According to r2SCAN+rVV10 with HSE06 band edges, monoclinic HfSe3(001) with an orthorhombic GeSe(001) overlayer has a band offset VBM(film) − VBM(substrate) of 0.824 eV and a band offset CBM(film) − CBM(substrate) of 1.33 eV.